Computed values

Task: estimate the HSE06 hybrid DFT result for a Si dangling bond (backed by three Si, a centre of the Pb family) near the interface of SiO2 on Si(001), model 2 (distance from interface 2 into the Si: 1.3 Å) (remark: one site in one model; shallow levels aren't counted).
Answer: energetically favored charge state with EF at the VBM of silicon 0.00 e and thermodynamically stable charge state for EF at the Si CBM -1 e